DFT results

DFT-r2SCAN run on amorphous InGaZnO4 cooled from the melt at 3 K/ps, Zn atom (bonded to 3 O and 1 H; to 4 O without the defect; 1.97 Å from the defect) at an O vacancy holding two H (charge +2; as one H on metal and a hydroxyl; the missing O was bonded to 2 In, 1 Ga and 1 Zn; nearest metals Ga at 1.9 Å, Zn at 2.1 Å, In at 2.3 Å, In at 2.5 Å and Zn at 3.3 Å) (remark: not checked against measurements; a learned potential made the glass; without the cell's charged background, about 0.2 eV higher per unit of positive charge; with the core hole its sign may differ) finished: initial-state chemical shift of the Zn 1s binding energy from its mean in the defect-free film = 1.15 eV, initial-state zinc 1s core-electron binding energy minus that of the same atom without the defect = 1.03 eV